Task: estimate the DD-RSH-CAM result for interstitial H (H_i) in B4 ZnO.
Answer: nearest-neighbour H–O distance, charge state +1 0.95 Å

Q: What does DFT (r2SCAN) give for interstitial H (H_i) in ferroelectric NbLiO3?
A: The nearest-neighbour H–O distance, charge state 0 is 0.99 Å.

Task: estimate the DD-RSH-CAM result for interstitial H (H_i) in tetragonal TiBaO3 (remark: the perfect host is probably unstable at 0 K).
Answer: nearest-neighbour H–O distance, charge state +1 0.95 Å and nearest-neighbour H–O distance, charge state 0 0.95 Å

Q: What does hybrid DFT (HSE06) give for interstitial H (H_i) in ZrSiO4 (I4_1/amd)?
A: The nearest-neighbour H–O distance, charge state +1 is 1.01 Å and the nearest-neighbour H–Si distance, charge state -1 is 1.62 Å.

Q: What does DD-RSH-CAM give for interstitial H (H_i) in corundum-type Ga2O3?
A: The nearest-neighbour H–O distance, charge state +1 is 0.97 Å.

Task: estimate the DD-RSH-CAM result for interstitial H (H_i) in tausonite (TiSrO3).
Answer: nearest-neighbour H–O distance, charge state +1 0.96 Å and nearest-neighbour H–O distance, charge state 0 0.95 Å

Q: What does DFT (r2SCAN) give for interstitial H (H_i) in B-Ta2O5 (C2/c)?
A: The nearest-neighbour H–O distance, charge state 0 is 0.98 Å and the nearest-neighbour H–Ta distance, charge state -1 is 1.82 Å.